Simulation summary

With r2SCAN, we obtain for tetragonal Au4Ga3GeLa2 (P-4m2, tetragonal) an electronic DOS at the Fermi energy of 0.46 per eV per atom.
With r²SCAN+U, we obtain for K2NaMoF6 (Fm-3m) a Mo atomic magnetic moment μ(Mo) of 1.72 μ_B and a F atomic magnetic moment μ(F) of 0.04 μ_B.
With r²SCAN+U, we obtain for Ca5Mn8O13 (R3m) a band gap pressure coefficient of 23.0 meV/GPa, a theoretical dE_g/d ln V of -3.27 eV, a theoretical derivative of the smallest direct gap with respect to ln V of -3.27 eV, a normalized volume derivative of the magnetic moment, (V/M)(dM/dV) of 0.09 and a bulk modulus −V(∂P/∂V) of 142 GPa.
Calculations on monoclinic Cu5Se2Te2 (C2/m, monoclinic) with r2SCAN yield a 3d-projected local density of states at the Fermi level per eV per copper atom of 0.39, a 5s-projected local density of states at the Fermi level per eV per tellurium atom of 0.008, a 5p-projected local density of states at the Fermi level per eV per tellurium atom of 0.87 and a 4p-projected local density of states at the Fermi level per eV per selenium atom of 0.89.
With r2SCAN, we obtain for tetragonal MoPtV2 (P4/mmm, tetragonal) an electronic DOS at the Fermi energy of 0.88 per eV per atom.
With r²SCAN+U+rVV10, we obtain for trigonal Br6CrKMg (P-31c, trigonal) a N_V (300 K) of 7e+20 cm^-3, an energy separation to the next valence band of the same spin of 0.00 eV and a depth of the opposite-spin valence-band top below the VBM of 0.10 eV.
Calculations on trigonal Br6KMgY (P-31c, trigonal) with r²SCAN+rVV10 yield an elastic stiffness constant C11 of 38.7 GPa, an elastic stiffness constant C12 of 19.0 GPa, an elastic stiffness constant C13 of 12.3 GPa, an elastic stiffness constant C33 of 16.5 GPa, an elastic stiffness constant C44 of 8.5 GPa and an elastic stiffness constant C15 of 4.6 GPa.
With r2SCAN, we obtain for orthorhombic B6NbTi4 (Cmmm, orthorhombic) an EFG V_zz (Nb) of 4.93 ×10²¹ V/m², an EFG asymmetry parameter η at the Nb site of 0.12, a Nb quadrupolar coupling constant C_Q (absolute value) of 38.1 MHz and a highest zero-field quadrupole resonance frequency of the Nb nuclei of 6.35 MHz.
With r2SCAN, we obtain for tetragonal AlMoRh2 (P4/mmm, tetragonal) a shear modulus of 147 GPa, an E of 370 GPa, a Poisson ratio of 0.26, a theoretical density of 9.86 g/cm³, a bulk modulus −V(∂P/∂V) of 252 GPa and a universal elastic anisotropy (A_U) of 0.29.
With r2SCAN, we obtain for tetragonal Au2MgZr2 (P4/mbm, tetragonal) a width of the hyperbolic region of 0.00 eV and a mean imaginary part of the interband dielectric function from 800 to 2500 nm of 39.
With r2SCAN, we obtain for orthorhombic Ba3Si2Zn3 (Cmcm, orthorhombic) a mean imaginary part of the interband dielectric function from 800 to 2500 nm of 19.
Calculations on orthorhombic Cu2NiPd5 (Pbam, orthorhombic) with r2SCAN yield a net spin moment of 0.25 μ_B/atom.